Calculated properties

## Na4ZnCdS4 (No. 23)
PBEsol+D3(BJ) results
remark: doubtful: it includes the strain energy of another functional's geometry
mixing energy relative to Na2ZnS2 and Na2CdS2 in the Ibam structure: 8.028 meV atom⁻¹